According to PBE0-D3(BJ), the gas-phase reaction Si(NHiPr)(NMe2)3 → SiH(NMe2)3 + HN=CMe2 (remark: not checked against measurements) has a single-step barrier height in enthalpy at 298 K of 294.8 kJ/mol and a Δ‡S (one step, 298 K, 1 bar) of -15 J/(mol K).
According to r2SCAN, R3m-phase InGaZnO4 doped on the Ga site at Zr/(Zr + Ga) = 25 at.% (3.1×10²¹ Zr atoms/cm³) (Ga and Zn ordered into separate layers, periodic impurities in the neutral charge state, lattice vectors from r2SCAN before doping, SOC off) (remark: not checked against measurements) has a mean energy of the Zr d level in the conduction band relative to the VBM of 5.10 eV, a lower edge of the Zr d level in the conduction band relative to the VBM of 4.67 eV, a highest energy of the Zr d manifold in the CB relative to the VB edge of 5.55 eV, a Zr d-level occupancy (level in the CB) of 0.0 % and a weight on the Zr site of the Zr d level in the CB of 60 %.
According to r2SCAN, hcp Ru Σ7 (21-30)[0001] symmetrical tilt grain boundary with Mn impurity (solute coverage of one atom per 0.61 nm²) (remark: not checked against measurements; the host has moments that may be an artifact) has a segregation energy to the free surface, referenced to a substitutional solute in bulk Ru, without solute migration to another surface site after cleavage (negative favours segregation) of -1.00 eV.
According to DD-r²SCAN, the point defect Ti_i in alpha-gallium nitride (total magnetization (μB): 1 for q = +3, 2 for q = +2) (remark: one vibration describes it poorly; such values missed their lab check) has a Huang–Rhys factor on the q = +3 potential energy surface, starting from the q = +2 structure of 37, an effective harmonic phonon energy of the q = +3 potential energy curve in the +3/+2 configuration coordinate diagram of 20 meV, a Huang–Rhys factor on the q = +2 potential energy surface, starting from the q = +3 structure of 48, an effective harmonic phonon energy of the q = +2 potential energy curve in the +3/+2 configuration coordinate diagram of 20 meV, a full width at half maximum of the emission band at 0 K for electron capture at charge +3 of 0.34 eV and a PL band width W(0 K) for hole capture by the +2 state of 0.29 eV.
According to transition-state theory on r²SCAN-D4//PBE0-D3(BJ), the gas-phase reaction HfCp(OiPr)3 → HfCp(OH)(OiPr)2 + propene (remark: not checked against measurements) has a log10 of the HPL rate constant k∞ in s⁻¹ at 200 °C of -13.2, a log10 of the HPL rate constant k∞ in s⁻¹ at 300 °C of -8.4 and a log10 of the HPL rate constant k∞ in s⁻¹ at 400 °C of -5.1.
At the optB88-vdW//rev-vdW-DF2 level, OH adlayer on the Al/Sc-terminated Al3Sc(111) surface (periodic surface cell of 1.16 square nanometres) (remark: not checked against measurements; the surface itself rearranges) shows an integral formation energy per adsorbate at 14.6 nm⁻², H2O(g)/H2(g) references of -1.44 eV.
At the r²SCAN on r²SCAN+rVV10 geometries level, an isolated slab with 6 metal-atom layers built from bulk P42/nmc HfO2 in the (101) orientation (indexed on a 3.6 × 3.6 × 5.2 Å cell, bare, doped with 1 Ti for Hf per 45 Å² cell, dopants in the outermost cation layer) (remark: the same calculation in r2SCAN+rVV10 missed its lab check; includes the doped film's leaving its phase) shows a ΔE_seg(Ti) referenced to the slab centre (favourable if < 0) of -1.095 eV per Ti.
At the PBE0-D3(BJ)/SMD//B3LYP-D4 level, Si–Si bond oxidation in Si(SiH3)3-SiH3 (Si cluster model) by aqueous HO2⁻ (extra explicit H2O: 3, etchant: 1 mol/L, reaction type: multistep oxidation) (remark: this method missed its lab check; the change with temperature is unreliable) shows a log10 of the pseudo-first-order Eyring rate constant per bond in s⁻¹ at 80 °C and 1 mol/L etchant of 4.4.
At the CCSD(T)//ωB97X-D3(BJ) level, the gas-phase dissociative ionization e⁻ + Mo(O)MeCl → Mo(O)Me⁺ + Cl + 2 e⁻ (remark: not checked against measurements; some of this molecule's thresholds have a large triples correction) shows a thermodynamic threshold (T = 0 K) of 12.17 eV.
According to ωB97X-D3(BJ), gaseous CF3CF=CHF (name: (Z)-1,2,3,3,3-pentafluoropropene) has a shortest C–F bond distance of 1.330 angstrom, a maximum bond length d_max(C–F) of 1.340 angstrom, a C–H bond length of 1.081 angstrom, a minimum bond length d_min(C–C) of 1.322 angstrom and a longest bond distance R(C–C) of 1.504 angstrom.
At the HSE06 level, N on Si's site near the interface of Al2O3 on Si(001) (3.5 Å deep in Si, interface 1, top Al2O3/Si(001) interface) (remark: one site in one model; this method missed its lab check) shows a 0/-1 trap level above the silicon valence band edge of 0.82 eV.
At the collision-limit rate theory on PBE0-D3(BJ)//ωB97X-D3(BJ) level, the gas-phase ligand-exchange reaction Hf(CH3O)4 + BH3 → HfH(CH3O)3 + BH2OCH3 (remark: not checked against measurements; no saddle was found, and the real rate may be far lower; the pair may be trapped as a complex) shows a log10 k∞ at 100 °C (upper limit, k∞ in cm³ molecule⁻¹ s⁻¹) of -9.3, a log10 k∞ at 200 °C (upper limit, k∞ in cm³ molecule⁻¹ s⁻¹) of -9.2, a log10 k∞ at 300 °C (upper limit, k∞ in cm³ molecule⁻¹ s⁻¹) of -9.2 and a log10 k∞ at 400 °C (upper limit, k∞ in cm³ molecule⁻¹ s⁻¹) of -9.1.